Calculated properties

With revPBE, we obtain for MgTiO3 (magnesium titanium trioxide) (R-3, No. 148) (in the unit cell of MgSnO3) (remark: doubtful) a mean electron mass of 3.32 electron masses.

Calculations on LiScCoH5 (P4/nmm, No. 129) with TPSS (remark: doubtful: the gap is so narrow that the bands may be inverted) yield a mean electron mass of 0.47 electron masses.